DFT results

orthorhombic SrFe2Ga3 [Cmcm, No. 63]; r2SCAN; heat of formation: -0.27 eV per atom